DFT results

crystal, symmetry, case, functional, remark, result
Cd2Zn3S2Se3, R3m, "(11-20) facet, 6.0 Å thick film", PET-OMAD-S (machine-learned potential), -, specific surface energy 0.4 J m-2
La2GeS5, Pbam, "neutral S interstitial, 32-atom cell, from the pure elements", r²SCAN+rVV10, -, ΔEf 1.2 eV
UFe2Si2, I4/mmm, -, PBEsol, -, enthalpy of formation -0.6 eV atom⁻¹
SrHN, Cmcm, "(001) facet, 8.1 Å thick film", LDA, -, ionization energy 2.9 eV
RuWO5, Amm2, "P substituting for O (next to 2 Ru and 1 W), 1 of 20 replaced", r²SCAN+rVV10, -, electronic DOS in a window of about ±0.4 eV centered on the Fermi energy 0.229 states/eV per atom
Sr2MgBi2, Cmc21, "(110) facet, 18.8 Å thick film", optPBE-vdW, -, EA 2.9 eV
calcium squarate (CaC4O4), I41/amd, "(110) facet, 9.7 Å thick film", HSE06, -, mean distance to the closest neighbouring atom 1.352 Å; separation of the film's two opposite outermost atomic planes 9.087 Å; shortest interatomic distance 1.202 Å
SrLaAgS2Te, Cmcm, "neutral antisite S on the Ag sublattice, 36-atom supercell", r²SCAN+rVV10, doubtful, net spin magnetisation per cell 0.335 Bohr magnetons; highest spin moment of any atom 0.079 Bohr magnetons
2H-metallic silver, -, "substitutional Sb, doped with 5.56% antimony", r2SCAN, -, electronic DOS in a window of about ±0.4 eV centered on the Fermi energy 0.276 states/eV per atom
Pd3AgCu2, P-3m1, "(10-10) surface, 7.1 Å film", LDA, -, electronic DOS in a window of about ±0.2 eV centered on the Fermi energy 0.688 states/eV per atom
Mg3Y3IrAgCu, P3, "neutral antisite Ir on the Mg sublattice, 27-atom supercell", HSE06, -, electronic DOS in a window of about ±0.4 eV centered on the Fermi energy 0.590 states/eV per atom
SrB6, Pm-3m, "(110) surface, 11.8 Å film", TPSS, doubtful: it includes the strain energy of another functional's geometry, specific surface energy 2.9 J m-2
Cd3Se2Te, Imm2, "(010) surface, 13.2 Å film", LDA, -, EA 4.7 eV
CoCr2Te4, -, "(001)-oriented film, around 12 Å in thickness, indices relative to the ordered structure's axes, outermost Te exchanged for S", HSE06, -, net magnetization 1.0 μB per atom
Cd4Hg3S6Se, R3m, "neutral missing S atom (site 6 of 6), 42-atom supercell", r²SCAN+D3(BJ), -, calculated energy gap between occupied and unoccupied states 0.116 eV
BaMnAl3, Pm-3m, "Ca substituting for Ba, 1 of 8 replaced", LDA, doubtful: it includes the strain energy of another functional's geometry, substitutional energy 0.1 eV